DFT results

| compound | method | remark | net spin moment [μ_B/atom] |
|---|---|---|---|
| pyrite-type CoSe2 | HSE06+D3 | D3 may have made this false | 0.3 |